When WMo (Fd-3m) is calculated with PBEsol+DMFT, the largest lasting moment of a d shell in the paramagnet is 0.031 μB, the largest instantaneous moment of a d shell is 1.729 μB and the mass enhancement of the quasiparticles is 1.047. We ran PBEsol+DMFT on C16 Zr₂Ni (No. 140) and found that its largest lasting moment of a d shell in the paramagnet is 0.035 μB, its largest instantaneous moment of a d shell is 1.038 μB and its mass enhancement of the quasiparticles is 1.049.